DFT results

Q: What does r2SCAN+rVV10 give for NbSnS4 (P2/m) (remark: doubtful: it includes the strain energy of another functional's geometry)?
A: The enthalpy of mixing ΔH_mix from the P-3m1 end members SnS2 and NbS2 is 67.53 meV/atom.

Q: What does DFT-PBEsol give for Nb3SnS8 (P-3m1) (remark: doubtful: it includes the strain energy of another functional's geometry)?
A: The enthalpy of mixing ΔH_mix from the P-3m1 end members SnS2 and NbS2 is 87.30 meV/atom.